Calculated properties

formula & symmetry & case & theory & result \\
\hline
Ga5ZrSc4 & P4/mmm & - & r2SCAN & DOS at the Fermi level 0.59 per eV per atom \\
CrMnGeF6 & Cc & - & r2SCAN+U & B/G 1.63; longitudinal sound velocity 2.78 km s⁻¹; sound velocity v_T (shear mode) 1.61 km s⁻¹; mean sound speed 1.79 km s⁻¹; T_Debye 214 K; amorphous limit of the lattice thermal conductivity 0.54 W/(m K) \\
AuPt3Ba8 & R-3m & - & r2SCAN+rVV10 & shortest Ba–Pt distance 3.11 Å; shortest Ba–Au distance 3.23 Å \\
SnRh4Mg3 & P4/mmm & - & r2SCAN & 4d-projected local density of states at the Fermi level per eV per rhodium atom 0.43; 5s-projected local density of states at the Fermi level per eV per tin atom 0.040; 5p-projected local density of states at the Fermi level per eV per tin atom 0.23 \\
Sn4Au3ScSr2 & P-4m2 & recoil-free γ-ray resonance absorption by tin-119 & r2SCAN & average Mössbauer isomer shift (IS) referenced to CaSnO3 or SnO2 1.99 mm/s \\
Mn7EuO12 & Im-3 & - & r2SCAN+U & calculated insulating-spin bandgap 4.00 eV \\
Ga2Ag2Se3S & C2 & - & r2SCAN & mean Bader atomic volume of silver 22.8 Å^3; mean Bader atomic volume of gallium 14.1 Å^3; mean Bader atomic volume of selenium 30.4 Å^3; mean Bader atomic volume of sulfur 26.2 Å^3 \\
RhZnSr2O5 & Cmc2_1 & - & r2SCAN & magnetization M 0.11 μ_B/atom \\
In5FrS8 & C2/m & - & r2SCAN with spin–orbit coupling & r2SCAN E_g w/ SOC 1.85 eV \\
ZrSc2Li2Se6 & C2/m & - & r2SCAN with spin–orbit coupling & r2SCAN E_g w/ SOC 1.03 eV \\
Mg7Y3 & C2/m & - & r2SCAN & DOS at the Fermi level 0.67 per eV per atom \\
BaSrAuGe2Si & Fmmm & - & r2SCAN & lightness (L*) 72; a* coordinate in CIELAB color space -1; b* coordinate in CIELAB colour space 0.00; CIELAB chroma 1 \\